DFT results

crystal  symmetry  system  method  density of states within about 0.2 eV of the Fermi level [states/eV per atom]
YRh2Zn2  P4/mbm  (100) surface, 14.4 Å film  r²SCAN  0.386
MgZrPdAg  No. 216  (110) facet, 9.3 Å film  LDA  0.680